fresnoite-type Rb2V3O8 was studied in r2SCAN+U, where its enthalpy of formation equals -2.46 eV/atom.
Within GGA-PBE, Co5Pt11Sn2 (Cmmm, No. 65) is found to have a V/N of 15.0 Å3/atom.
Within r²SCAN, Li2C3Se (P-3m1, No. 164) is found to have an enthalpy of formation of -0.66 eV/atom.
Cr3C (Pnma) was studied in r²SCAN, where its enthalpy of formation equals 0.11 eV/atom.
Na7Ge2SbO10 (C2/m) was studied in r²SCAN, where its V/N equals 10.9 Å3/atom.
LuCuSe2 (P21/c) was studied in r2SCAN+rVV10, where its ρ_calc equals 8.22 g cm⁻³, its E_hull (compound itself excluded from the hull) equals 39 meV/atom and its atomization energy per atom equals 4.86 eV/atom. In the lab, LuCuSe2 (trigonal, P-3) shows a density of 7.35 g/cm³ (X-ray).
LaAu2Ge2 (I4/mmm) (no spin) was studied in r²SCAN, where its shear modulus G equals 37 GPa and its modulus of elasticity equals 99 GPa.
Within r²SCAN, Hf5TaSn2B (Amm2, No. 38) is found to have an incompressibility of 140 GPa.
Within r²SCAN, EuYBrF4 (P4/nmm, No. 129) is found to have an enthalpy of formation of -3.92 eV/atom.
InSCl (R3m, No. 160) was studied in r2SCAN+rVV10, where its enthalpy of formation equals -1.07 eV/atom.
Within PBE0, Hg3ZrF10 (Cmcm, No. 63) is found to have a calculated minimum direct energy gap of 4.45 eV, a calculated band gap including spin-orbit coupling of 4.23 eV, a ρ_calc of 8.08 g cm⁻³ and an E_hull (compound itself excluded from the hull) of 58 meV/atom.
Sr2CuFeO4 (Fmmm, No. 69) was studied in GGA-PBE, where its magnetic moment equals 0.00 Bohr magnetons per atom.
NaBaP (P-62m) (gap: HSE06, wavelength: 589, thickness: 500) was studied in r2SCAN+rVV10 with independent particles and HSE06's gap, where absorption reaches 1 per μm, where its photon energy at which the absorption coefficient reaches 1 μm⁻¹ equals 1.67 eV.
Within r2SCAN+rVV10, orthorhombic CuGeO3 (Pmma, No. 51) is found to have an enthalpy of formation of -1.40 eV/atom.
Within LDA against the same mixture, Cr2P2O7 (C2/m, No. 12) (compare: mixture) is found to have a ΔE_LDA vs. competing-phase mixture of 157 meV/atom.
Within rev-vdW-DF2, SiHF3 (R3m, No. 160) is found to have a calculated band gap Eg of 8.33 eV.
Hf2Rh2In (P4/mbm) was studied in r²SCAN, where its shear modulus G equals 56 GPa and its modulus of elasticity equals 149 GPa.
Within r²SCAN, Li5Ni3O8 (C2/m, No. 12) is found to have a maximum atomic magnetic moment μ_max of 0.85 μ_B, a magnetic polarization J of 0.00 T and an E(lowest non-FM order) − E(FM) of -1 meV per magnetic atom.
Within r²SCAN, LiMnCrF6 (R3, No. 146) is found to have an enthalpy of formation of -3.02 eV/atom.
Sr2EuI4Cl2 (C2/c) was studied in GGA-PBE, where its enthalpy of formation equals -1.95 eV/atom.
Within r2SCAN+rVV10, MgB2O4 (P-1) is found to have a shear modulus G of 38.1 GPa and a modulus of elasticity of 98.2 GPa.
Within r²SCAN, LiV3Zn2B4 (Pmmm, No. 47) is found to have an incompressibility of 129 GPa.
Within r²SCAN, TlCuF6 (R-3, No. 148) is found to have a V/N of 12.9 Å3/atom.
Within r2SCAN+rVV10, MgO2 (I4/mcm, No. 140) is found to have a magnetic moment of 0.00 Bohr magnetons per atom.
La2TiO2N2 (I4/mmm, No. 139) was studied in r2SCANh, where its magnetic moment equals 0.00 Bohr magnetons per atom.
SrNd2Se4 (I-42d, No. 122) was studied in r2SCAN+rVV10 (remark: 4f moments left out), where its magnetic moment equals 0.00 Bohr magnetons per atom.
Within r²SCAN, LaI3 (Fddd, No. 70) is found to have a V/N of 52.6 Å3/atom.
Within GGA-PBE, C14 WBe2 (P63/mmc, No. 194) is found to have a V/N of 10.5 Å3/atom.
Within r2SCAN+rVV10, KHCO3 (P21/c, No. 14) is found to have a ρ_calc of 2.28 g cm⁻³, an E_hull (compound itself excluded from the hull) of -61 meV/atom and an atomization energy per atom of 4.92 eV/atom. When KHCO3 (P21/c) is measured, the density is 2.17 g/cm³ (kalicinite).
TiTaO4 (C2/m, No. 12) was studied in r2SCAN+U, where its enthalpy of formation equals -3.20 eV/atom.
LiBePO4 (I-4, No. 82) was studied in r2SCAN0, where its calculated band gap Eg equals 9.95 eV.
Sr2InTaO6 (I4/m, No. 87) was studied in r²SCAN, where its r2SCAN-calculated ε_inf equals 4.11.